Simulation summary

Q: What does PBEsol give for a neutral silver vacancy defect in ReAg$_2$Cl$_6$ in R$\bar{3}$ (36-atom cell, from the pure elements) (remark: not the ground state; doubtful: it includes the strain energy of another functional's geometry)?
A: The defect formation energy is 0.16 eV.

Q: What does MACE-MPA-0 (machine-learned potential) give for a neutral aluminum vacancy defect in LiAlS$_2$ (lithium aluminum disulfide) in P3m1 (36-atom cell, from the pure elements)?
A: The defect formation energy is 2.77 eV.

Q: What does rev-vdW-DF2 give for a neutral boron vacancy defect (site 2 of 3) in MoB$_2$ (molybdenum diboride) in P6$_3$/mmc (48-atom cell, B-rich) (remark: doubtful: it includes the strain energy of another functional's geometry)?
A: The defect formation energy is 0.29 eV.

Task: estimate the MACE-MPA-0 (machine-learned potential) result for neutral lithium at an interstitial site in Al$_2$NP in R3m (under +0.75% of biaxial strain in the (0001) plane (on the ordered crystal's own axes), 28-atom cell, from the pure elements).
Answer: defect formation energy -0.03 eV

Task: estimate the PBEsol result for neutral aluminum on the indium site in tetragonal ordered In0.25Ga0.25Al0.5N in P-42m, #111 (32-atom cell, from the pure elements).
Answer: defect formation energy -3.13 eV

Task: estimate the rev-vdW-DF2 result for a neutral tellurium vacancy defect (site 3 of 4) in WMo$_3$Te$_8$ in Pmm2 (24-atom cell, from the pure elements).
Answer: defect formation energy 2.89 eV

Q: What does PET-OMAD-S (machine-learned potential) give for a neutral hafnium vacancy defect in HfZrTiN$_3$ in P3m1 (24-atom cell, from the pure elements)?
A: The defect formation energy is 3.32 eV.

Q: What does PBE give for a neutral Zr-on-Ga antisite in Zr2Ga in I4/mcm (24-atom cell, Zr-rich) (remark: doubtful: it includes the strain energy of another functional's geometry)?
A: The defect formation energy is 0.69 eV.

Task: estimate the revPBE result for a neutral cadmium-on-selenium antisite defect in Cd$_3$SeTe$_2$ in P3m1 (24-atom cell, from the pure elements) (remark: doubtful: it includes the strain energy of another functional's geometry).
Answer: defect formation energy 2.83 eV

Q: What does PBE give for neutral lithium at an interstitial site in AlSb (aluminium antimonide) (32-atom cell, Sb-rich)?
A: The defect formation energy is 0.42 eV.

Q: What does LDA give for neutral hydrogen at an interstitial site in alpha-aluminium trifluoride (32-atom cell, Al-rich) (remark: doubtful: it includes the strain energy of another functional's geometry)?
A: The defect formation energy is 2.65 eV.

Q: What does PBE+D3 give for a neutral Te vacancy in rock-salt CaTe in Fm-3m (32-atom cell, Te-rich) (remark: doubtful: it includes the strain energy of another functional's geometry)?
A: The defect formation energy is 4.34 eV.

Q: What does WC give for a neutral indium vacancy defect (next to 3 As and 1 P) in In$_2$GaP$_2$As in P3m1 (24-atom cell, from the pure elements) (remark: doubtful: it includes the strain energy of another functional's geometry)?
A: The defect formation energy is 2.92 eV.

Q: What does PBEsol give for a neutral gallium vacancy defect (next to 3 La and 6 Mg) in Mg$_3$La$_3$TlGa$_2$ in P3 (27-atom cell, from the pure elements) (remark: doubtful: it includes the strain energy of another functional's geometry)?
A: The defect formation energy is 2.18 eV.

Q: What does PET-OMat-S (machine-learned potential) give for a neutral ruthenium vacancy defect in TiRu$_2$Al in P4/mmm (32-atom cell, from the pure elements)?
A: The defect formation energy is 2.25 eV.

Q: What does PBE give for a neutral P interstitial in zinc-blende InP in F-43m (32-atom cell, P-rich)?
A: The defect formation energy is 3.11 eV.